Simulation summary

Al-substituting Cu at the [001] symmetric tilt Σ5 (310) grain boundary in CsCl-type RuAl, substitutional at the most open Al site, one solute per 0.84 nm² by r2SCAN meta-GGA (remark: not checked against measurements) -> ΔE_seg from a substitutional site in bulk RuAl (negative = attractive) -0.83 eV
S in place of Al at the RuAl(110) / TiN(111) (N-terminated) coincidence interface, solute coverage 1 atom per 1.64 nm², 13:21 coincidence cell, 11.3° rotation, TiN strained 1.7% and -1.2% by RPBE (remark: not checked against measurements; an idealized interface, with no sites tried inside the TiN) -> lowest segregation energy, referenced to a substitutional site in bulk RuAl (negative values favour segregation) -0.40 eV